DFT results

r²SCAN run on ZrFe4Cu [F-43m] finished: second-order elastic constant C11 = 218 GPa, second-order elastic constant C12 = 109 GPa, second-order elastic constant C44 = 93.1 GPa
r²SCAN run on VCuSb [P4/nmm] finished: second-order elastic constant C11 = 129 GPa, second-order elastic constant C12 = 76.8 GPa, second-order elastic constant C13 = 57.8 GPa, second-order elastic constant C33 = 196 GPa, second-order elastic constant C44 = 56.1 GPa, second-order elastic constant C66 = 56.3 GPa
r²SCAN run on La2Ir4Ga3Ge [P-4m2] finished: second-order elastic constant C11 = 196 GPa, second-order elastic constant C12 = 123 GPa, second-order elastic constant C13 = 120 GPa, second-order elastic constant C33 = 210 GPa, second-order elastic constant C44 = 37.6 GPa, second-order elastic constant C66 = 32.1 GPa
r²SCAN run on Ba3WO6 [P1] finished: second-order elastic constant C24 = -3.2 GPa, second-order elastic constant C25 = 3.6 GPa, second-order elastic constant C26 = 1.6 GPa, second-order elastic constant C34 = -3.9 GPa, second-order elastic constant C35 = 3.4 GPa, second-order elastic constant C36 = 0.5 GPa